Simulation summary

| compound | space group | theory | result |
|---|---|---|---|
| Zn3Mg3GeO8 | C2/m, No. 12 | MVS | electron effective mass 0.31 electron masses |
| ScZrLa2Ge2 | Immm, No. 71 | HSE06 | lowest optical phonon at the zone centre (negative if imaginary) 76.63 cm⁻¹ |
| Cd3MgS2Se2 | R-3m, No. 166 | PET-OMAD-S (machine-learned potential) | volume 20.5 Å³ per atom |
| Al3Os2Ca | P4/mmm, No. 123 | HISS | lowest optical phonon at the zone centre (negative if imaginary) 81.55 cm⁻¹ |